crystal; space group; case; functional; remark; result
In4SSe3Te2; R3m; -; r2SCAN+D3(BJ); -; electronic DOS in a window of about ±0.2 eV centered on the Fermi energy 0.158 states/eV per atom
In1 Sr4 Zn1; P4/mmm, tetragonal; -; LDA; -; electronic DOS in a window of about ±0.2 eV centered on the Fermi energy 0.815 states/eV per atom
Au1 Ti1 Zn2; P4/mmm, tetragonal; -; r2SCAN; -; "electronic DOS in a window of about ±0.2 eV centered on the Fermi energy 0.875 states/eV per atom; mean Fermi velocity ⟨vF⟩ 3.847 10⁵ m/s; direction-averaged Drude plasma frequency 5.390 eV; bare in-plane plasma frequency ωp,ab 5.954 eV; intraband plasma energy for polarisation parallel to the c axis 4.032 eV; direction-averaged ρλ 8.202 10⁻¹⁶ Ω m²"
Mo3 Nb2; R-3m, rhombohedral; at 4 GPa; r2SCAN; -; electronic DOS in a window of about ±0.2 eV centered on the Fermi energy 0.534 states/eV per atom
Al1 Hf2 Zr1; P4/mmm, tetragonal; -; rev-vdW-DF2; -; "electronic DOS in a window of about ±0.2 eV centered on the Fermi energy 0.748 states/eV per atom; mean Fermi velocity ⟨vF⟩ 2.929 10⁵ m/s"
Sr4 Tl1 Zn1; P4/mmm, tetragonal; -; HSE06; -; "electronic DOS in a window of about ±0.2 eV centered on the Fermi energy 0.697 states/eV per atom; shear modulus (VRH average) 14.66 GPa; VRH-averaged elastic modulus E 34.58 GPa; elastic stiffness coefficient c11 43.99 GPa; elastic stiffness coefficient c12 3.07 GPa; elastic stiffness coefficient c13 9.72 GPa"
Ni3 S1; Cmcm, orthorhombic; +4.5% biaxial strain in the (001) plane; LDA; -; electronic DOS in a window of about ±0.2 eV centered on the Fermi energy 1.196 states/eV per atom
Al5 Mo1 Nb1 Pt1; Pmm2, orthorhombic; -; vdW-DF; -; electronic DOS in a window of about ±0.2 eV centered on the Fermi energy 0.438 states/eV per atom
Mo3Ni2; C2/m; -; PBEsol; -; "electronic DOS in a window of about ±0.2 eV centered on the Fermi energy 0.523 states/eV per atom; shear modulus (VRH average) 104.6 GPa; VRH-averaged elastic modulus E 277.3 GPa; ν (Hill average) 0.326; longitudinal sound speed in the polycrystalline material 6.318 km/s; speed of sound (shear waves, polycrystal) 3.210 km/s"
Al1 Hf4 Pd1; I422, tetragonal; -; mBEEF; -; electronic DOS in a window of about ±0.2 eV centered on the Fermi energy 0.995 states/eV per atom
Ag1 Sc2 Zn1; Fm-3m, cubic; -; SOGGA; -; "electronic DOS in a window of about ±0.2 eV centered on the Fermi energy 0.885 states/eV per atom; mean Fermi velocity ⟨vF⟩ 3.788 10⁵ m/s"
Fe7 Pt1; Im-3m, cubic; on the lattice of Fe7Ni; HSE06; -; "electronic DOS in a window of about ±0.2 eV centered on the Fermi energy 0.448 states/eV per atom; electron spin polarization in an energy window around EF -56.07 %; maximum local spin moment 3.118 Bohr magnetons"
Al4 B1 Sb5; R3m, rhombohedral; -; WC; -; electronic DOS in a window of about ±0.2 eV centered on the Fermi energy 0.035 states/eV per atom
Ag4 Sc1 Ti3; I4mm, tetragonal; on the lattice of Zr3ScAg4; HSE12; -; electronic DOS in a window of about ±0.2 eV centered on the Fermi energy 0.538 states/eV per atom
TaMo2CN2; Cm; -; r2SCAN+SOC; -; electronic DOS in a window of about ±0.2 eV centered on the Fermi energy 0.287 states/eV per atom
Ni1 P2 Ta1; P63/mmc, hexagonal; -; vdW-DF2; -; electronic DOS in a window of about ±0.2 eV centered on the Fermi energy 0.503 states/eV per atom
Ag1 Al3 Ni1 Pt1; P4mm, tetragonal; -; PBEsol; -; "electronic DOS in a window of about ±0.2 eV centered on the Fermi energy 0.295 states/eV per atom; shear modulus (VRH average) 44.65 GPa; VRH-averaged elastic modulus E 121.9 GPa; elastic stiffness coefficient c11 184.2 GPa; elastic stiffness coefficient c12 130.3 GPa; elastic stiffness coefficient c13 140.9 GPa"
C1 Ge1 Nb1 Ti1; P63mc, hexagonal; -; r2SCAN; -; electronic DOS in a window of about ±0.2 eV centered on the Fermi energy 0.504 states/eV per atom
C3 Nb3 Zr1; R3m, rhombohedral; at 4.5 GPa; HSE06; doubtful: the average over energy may be far from the value at the Fermi level itself, and can even change the other way; electronic DOS in a window of about ±0.2 eV centered on the Fermi energy 0.562 states/eV per atom
trigonal BaSi2; P-3m1; at 6 GPa; PBEsol; -; "electronic DOS in a window of about ±0.2 eV centered on the Fermi energy 0.386 states/eV per atom; mean Fermi velocity ⟨vF⟩ 5.826 10⁵ m/s; direction-averaged Drude plasma frequency 4.487 eV; bare in-plane plasma frequency ωp,ab 4.867 eV; intraband plasma energy for polarisation parallel to the c axis 3.610 eV; direction-averaged ρλ 17.59 10⁻¹⁶ Ω m²"
Y1 Zr3; P63/mmc, hexagonal; -; PBEsol; -; electronic DOS in a window of about ±0.2 eV centered on the Fermi energy 0.925 states/eV per atom
C1 Hf3 N3 Ta1; P4/mmm, tetragonal; -; r2SCAN+D3(BJ)-ATM+SOC; -; electronic DOS in a window of about ±0.2 eV centered on the Fermi energy 0.294 states/eV per atom
As2 Ni2 Sr1; I4/mmm, tetragonal; +1.5% biaxial strain in the (100) plane; WC; -; electronic DOS in a window of about ±0.2 eV centered on the Fermi energy 0.581 states/eV per atom
Cd2 Cs1 Na1 Sb2; P-3m1, trigonal; -; PBEsol+SOC; -; electronic DOS in a window of about ±0.2 eV centered on the Fermi energy 0.035 states/eV per atom